First-principles data

1. low-cristobalite SiO2(101) carrying 4.9 single silanol (≡Si–OH) sites per nm², etch step (*CH2)(*O)2SiF + HF(g) → (*CH2)(*O)SiF2 + *OH (HF breaking the Si-O back bond; CH2 in place of one of the site's O neighbours), periodic slab with a lateral area of 1.63 nm²: r²SCAN+rVV10 (remark: not checked against measurements) E_ads of the reactant (negative if bound) -0.73 eV, reaction energy from separated reactants to product 0.09 eV, reaction energy at the most favourable site found (product relative to separated reactants) -0.43 eV
2. Si(100)-(2×1) passivated with one H per dimer atom (two per dimer), etch step (*Ge)(*Si)(*SiH)SiH + H2O2(g) → (*Si)(*SiH)SiH(OH) + *Ge(OH) (H2O2 breaking the Si-Ge back bond; Ge in place of one of the site's Si neighbours), lateral cell area of 1.18 nm²: ωB97M-V//r²SCAN+rVV10 (remark: not checked against measurements) reactant adsorption energy before reaction (negative means binding) -0.30 eV, reaction energy from the separated reactants to the product -3.72 eV
3. Si(110) surface with all other surface sites capped by H, reaction SiH3CH3(g) → SiH2CH3* + H* (dissociative adsorption) at two bonded surface atoms (bare Ge and bare Ge), 1.25 nm² slab cell: HSE06-D3(BJ)//r²SCAN+rVV10 (remark: not checked against measurements) reactant adsorption energy (negative if bound) -0.56 eV, reaction energy relative to the separated reactants -1.91 eV